Calculated properties

| crystal | symmetry | case | method | remark | ΔE_sub [eV] |
|---|---|---|---|---|---|
| monoclinic Pd7InSb2As2 | No. 12 | Ga_As defect, 1 in every 8 substituted | DFT (PBEsol) | - | 0.54 |
| orthorhombic CuInHfSe4 | No. 74 | Cd_Cu defect, 1 in every 4 substituted | DFT (PBEsol) | - | -0.31 |
| rhombohedral Ag3Cu2Al2 | No. 160 | Rh_Cu defect (next to 6 Ag and 6 Cu), 1 in every 8 substituted | DFT (LDA) | doubtful: it includes the strain energy of another functional's geometry | 0.13 |
| rutile-type SiO2 | - | Se_Si defect, 1 in every 8 substituted | PBEsol+D3 | doubtful: it includes the strain energy of another functional's geometry | 9.34 |
| 3R-InSe | - | Ni_In defect (site 2 of 2), 1 in every 14 substituted | GAM | doubtful: it includes the strain energy of another functional's geometry | 1.78 |
| rutile PbO2 | - | Re_Pb defect, 1 in every 8 substituted | DFT (r2SCAN) | doubtful | -3.27 |
| monoclinic HfMoPt4Si6 | No. 6 | Ge_Si defect (next to 2 Hf, 2 Mo and 2 Pt), 1 in every 12 substituted | r2SCAN+D3(BJ) | doubtful: it includes the strain energy of another functional's geometry | 0.45 |
| tau4-FeAl3Si2 | No. 60 | Ge_Al defect (10-fold site), 1 in every 12 substituted | DFT (r2SCAN) | - | 0.83 |
| cubic FeCo2Ga | No. 225 | Ti_Ga defect, 1 in every 8 substituted | DFT (PBEsol) | - | -0.01 |
| cubic Ti3Sn | No. 221 | Ca_Sn defect, 1 in every 8 substituted | DFT (PBEsol) | - | 3.49 |
| MgHg2SSe2 | Cmc21 | Bi substituting for Hg, 1 in 12 | r2SCAN+D3(BJ) | doubtful | 1.03 |
| orthorhombic BaSi2 | No. 62 | Au_Si defect (site 1 of 3), 1 in every 32 substituted | DFT (r2SCAN) | - | 0.85 |
| trigonal NbMo3Se4Te4 | No. 156 | In_Mo defect (next to 6 Se), 1 in every 9 substituted | rVV10 | - | 2.58 |
| monoclinic GaAlNAs | No. 8 | Pb_Ga defect (next to 3 N), 1 in every 9 substituted | hybrid DFT (HSE06) | - | 2.28 |
| monoclinic Ba2BiTaO6 | - | Ru_Ta defect, 1 in every 4 substituted | r2SCAN+rVV10 | doubtful: it includes the strain energy of another functional's geometry | 7.19 |
| chalcopyrite ZnGeP2 | No. 122 | Cu_Ge defect, 1 in every 8 substituted | DFT (LDA) | doubtful: it includes the strain energy of another functional's geometry | 1.61 |
| Au4Cu4Ge | I4/mmm | In substituting for Au, 1 in 12 | DFT (r2SCAN) | doubtful | -0.03 |
| triclinic Hf3ZrO | No. 1 | P_O defect (next to 5 Hf and 1 Zr), 1 in every 6 substituted | DFT (LDA) | doubtful: it includes the strain energy of another functional's geometry | 5.03 |
| monoclinic InTe | No. 12 | Sn_In defect (site 2 of 3), 1 in every 18 substituted | r2SCAN+rVV10+SOC | doubtful: it includes the strain energy of another functional's geometry | 1.03 |
| triclinic GaPO2S2 | No. 1 | I_S defect (site 1 of 2), 1 in every 12 substituted | DFT (PBEsol) | - | 1.76 |
| tetragonal LaAu2Ge2 | No. 139 | Cu_Au defect, 1 in every 10 substituted | r2SCAN+rVV10 | - | 0.10 |
| Zr5Te6 | P-3m1 | I substituting for Te (site 1 of 3), 1 in 18 | DFT (PBEsol) | - | 0.49 |
| behoite (BeH2O2) | - | As_O defect (site 2 of 2), 1 in every 16 substituted | MS-B86bl | doubtful: it includes the strain energy of another functional's geometry | 6.30 |
| rhombohedral PtAu | No. 166 | Ni_Pt defect, 1 in every 16 substituted | DFT (LDA) | doubtful: it includes the strain energy of another functional's geometry | 0.29 |
| breyite (CaSiO3) | No. 2 | Pb_Si defect (site 2 of 3), 1 in every 6 substituted | LAK | doubtful: it includes the strain energy of another functional's geometry | 8.05 |
| KScTl2I6 | R3 | Br substituting for I (site 1 of 2), 1 in 18 | WC | doubtful: it includes the strain energy of another functional's geometry | -0.50 |
| monoclinic Ba2AlTe4 | No. 11 | I_Te defect (site 1 of 3), 1 in every 16 substituted | optPBE-vdW | doubtful: it includes the strain energy of another functional's geometry | -0.61 |
| trigonal Mg3RhPt2 | No. 164 | Cd_Mg defect (next to 4 Pt and 4 Rh), 1 in every 24 substituted | TM | doubtful: it includes the strain energy of another functional's geometry | 0.83 |
| tetragonal KTlCl2 | No. 123 | Sr_K defect, 1 in every 8 substituted | PET-MAD-S 1.6 (machine-learned potential) | - | -0.71 |
| orthorhombic Cd2SnO4 | No. 55 | Li_Cd defect, 1 in every 8 substituted | PET-OMat-S (machine-learned potential) | - | -0.11 |
| cubic TiAgCu4 | No. 216 | Zn_Cu defect, 1 in every 16 substituted | DFT (r2SCAN) | - | -0.31 |
| tetragonal Ba2Ca2As2O | No. 139 | S_As defect, 1 in every 10 substituted | r2SCAN+D3(BJ)-ATM | - | -0.93 |